Simulation summary

Within WC, Mn substituting for Cu (next to 2 Ag, 6 Cu and 4 Pt) in PtAgCu2 (space group Pmm2) (6.25% Mn) is found to have an electronic DOS in a window of about ±0.4 eV centered on the Fermi energy of 0.388 states/eV per atom, a spin polarisation in the vicinity of the Fermi level of 1.37 %, a net spin magnetisation per cell of 4.343 Bohr magnetons and a max. atomic spin moment m_s of 3.769 Bohr magnetons.
A neutral carbon vacancy defect (site 1 of 4) in Sn3Si5C4Ge4 (space group P3m1, No. 156) (48-atom supercell) was studied in TPSS, where its electronic DOS in a window of about ±0.4 eV centered on the Fermi energy equals 0.228 states/eV per atom.
In substituting for Al (site 2 of 3) in WAl5 (space group P6322) (1 in 30) was studied in DFT (LDA), where its electronic DOS in a window of about ±0.4 eV centered on the Fermi energy equals 0.195 states/eV per atom.
Sc substituting for Ti in TiCoPtAl (space group Pmmm) (25% Sc) was studied in DFT-PBE, where its electronic DOS in a window of about ±0.4 eV centered on the Fermi energy equals 0.661 states/eV per atom, its spin polarisation in the vicinity of the Fermi level equals 16.03 %, its net spin magnetisation per cell equals 3.527 Bohr magnetons and its max. atomic spin moment m_s equals 0.901 Bohr magnetons.
Within DFT-PBE, O substituting for N (site 1 of 8) in Ta3Nb5N8 (space group P3m1) (12.5% O) is found to have an electronic DOS in a window of about ±0.4 eV centered on the Fermi energy of 0.200 states/eV per atom.
Within PW91, Si substituting for Ga in AuGa (space group Pnma) (6.25% Si) (remark: doubtful: the k-mesh, or the interpolation on it, may be too coarse) is found to have an electronic DOS in a window of about ±0.4 eV centered on the Fermi energy of 0.302 states/eV per atom.
Within DFT-PBE, a neutral As-on-Sb antisite in CuPt-ordered Ga2AsSb (space group R3m) (28-atom cell) is found to have an electronic DOS in a window of about ±0.4 eV centered on the Fermi energy of 0.044 states/eV per atom.
NiNbO4 (space group P2/c, No. 13) was studied in optB88-vdW, where its electronic DOS in a window of about ±0.4 eV centered on the Fermi energy equals 0.263 states/eV per atom, its spin polarisation in the vicinity of the Fermi level equals 59.61 % and its max. atomic spin moment m_s equals 0.756 Bohr magnetons.
A neutral sulfur vacancy defect (site 1 of 4) in Ta3NbS8 (space group C2/m, No. 12) (24-atom supercell) was studied in optB88-vdW, where its electronic DOS in a window of about ±0.4 eV centered on the Fermi energy equals 0.473 states/eV per atom.
Within DFT (LDA), ZrTiGe2Si2 (space group C2, No. 5) is found to have an electronic DOS in a window of about ±0.4 eV centered on the Fermi energy of 0.375 states/eV per atom.
LaIr3 (space group R-3m, No. 166) was studied in SCAN, where its electronic DOS in a window of about ±0.4 eV centered on the Fermi energy equals 0.857 states/eV per atom.
Within DFT-PBE, Hf2GaSb3 (space group P-4m2, No. 115) is found to have an electronic DOS in a window of about ±0.4 eV centered on the Fermi energy of 0.380 states/eV per atom.
Nb substituting for Re in ReO3 (space group P6322) (under +1.5% of biaxial strain in the (0001) plane, 25% Nb) was studied in DFT-r2SCAN, where its electronic DOS in a window of about ±0.4 eV centered on the Fermi energy equals 0.245 states/eV per atom.
A neutral antimony vacancy defect (site 2 of 5) in In2Ga4AsSb5 (space group Pm, No. 6) (24-atom supercell) was studied in DFT-PBEsol, where its electronic DOS in a window of about ±0.4 eV centered on the Fermi energy equals 0.188 states/eV per atom.
The neutral carbon self-interstitial in Zr2CSn MAX phase (32-atom supercell) was studied in DFT-r2SCAN, where its electronic DOS in a window of about ±0.4 eV centered on the Fermi energy equals 0.353 states/eV per atom.
Within DFT-r2SCAN, Co4NiSi10 (space group C2/m, No. 12) is found to have an electronic DOS in a window of about ±0.4 eV centered on the Fermi energy of 0.256 states/eV per atom.
Within DFT-PBE, substitutional tin on the aluminum site (next to 8 Al and 4 Mo) in NbMoAl6 (space group P4/mmm, No. 123) (sublattice concentration 1/24) is found to have an electronic DOS in a window of about ±0.4 eV centered on the Fermi energy of 0.382 states/eV per atom.
Within DFT-PBE, S substituting for N in HfN (space group P63/mmc) (under -3% of biaxial strain in the (0001) plane, 1 in 18) is found to have an electronic DOS in a window of about ±0.4 eV centered on the Fermi energy of 0.297 states/eV per atom.
Within DFT-r2SCAN, Mn6Ni16P7 (space group Fm-3m) is found to have an electronic DOS in a window of about ±0.4 eV centered on the Fermi energy of 0.427 states/eV per atom, a spin polarisation in the vicinity of the Fermi level of -22.29 % and a max. atomic spin moment m_s of 3.846 Bohr magnetons.
Within optB86b-vdW, a neutral aluminum vacancy defect (next to 8 Al and 4 Cu) in CuAl3 (space group P4/mmm, No. 123) (32-atom supercell) (remark: doubtful) is found to have an electronic DOS in a window of about ±0.4 eV centered on the Fermi energy of 0.374 states/eV per atom.
Within DFT-PBE, Si8C7Ge (space group Pm, No. 6) is found to have an electronic DOS in a window of about ±0.4 eV centered on the Fermi energy of 0.072 states/eV per atom.
Within DFT-PBE, substitutional indium in Tl (space group P63/mmc, No. 194) (-1% (0001) epitaxial strain, dopant fraction 1/36) is found to have an electronic DOS in a window of about ±0.4 eV centered on the Fermi energy of 0.471 states/eV per atom.
Within DFT-PBEsol, Ga substituting for Sn in CdSnAs2 (space group R-3m) (1 in 7) is found to have an electronic DOS in a window of about ±0.4 eV centered on the Fermi energy of 0.515 states/eV per atom.
Within rev-vdW-DF2, a neutral Mo vacancy (site 1 of 2) in NbWMo2Se8 (space group Pmm2) (24-atom cell) is found to have an electronic DOS in a window of about ±0.4 eV centered on the Fermi energy of 0.620 states/eV per atom.
Substitutional germanium on the arsenic site in a sheet of TaAsBr (Ge doping level: 14.3%) was studied in DFT-PBE, where its electronic DOS in a window of about ±0.4 eV centered on the Fermi energy equals 0.527 states/eV per atom.
A neutral silicon-on-germanium antisite defect in Si2CGe (space group R3m, No. 160) (28-atom supercell) was studied in DFT-PBE, where its electronic DOS in a window of about ±0.4 eV centered on the Fermi energy equals 0.212 states/eV per atom.
Within DFT (LDA), substitutional tin on the gallium site (next to 3 As and 1 Sb) in InGa2AsSb2 (space group P3m1, No. 156) (sublattice concentration 1/8) is found to have an electronic DOS in a window of about ±0.4 eV centered on the Fermi energy of 0.133 states/eV per atom.
Within DFT-PBEsol, a neutral cobalt vacancy defect in HfMoCo4 (space group F-43m, No. 216) (24-atom supercell) is found to have an electronic DOS in a window of about ±0.4 eV centered on the Fermi energy of 1.513 states/eV per atom.
Ga3Al3N5As (space group Cm, No. 8) was studied in DFT-PBE, where its electronic DOS in a window of about ±0.4 eV centered on the Fermi energy equals 0.047 states/eV per atom.
Within LAK, a neutral mercury vacancy defect in Mg5Hg3 (space group P63/mcm, No. 193) (32-atom supercell) is found to have an electronic DOS in a window of about ±0.4 eV centered on the Fermi energy of 0.293 states/eV per atom.
TaMoSe4 (space group P-6m2, No. 187) was studied in DFT-r2SCAN, where its electronic DOS in a window of about ±0.4 eV centered on the Fermi energy equals 0.341 states/eV per atom.
Bi substituting for Mo in ZrMoS4 (space group P-6m2) (1 in 4) was studied in GFN1-xTB (tight binding) (remark: doubtful: it relaxed to a cell whose proportions differ from the given one's by over 8%), where its electronic DOS in a window of about ±0.4 eV centered on the Fermi energy equals 0.449 states/eV per atom.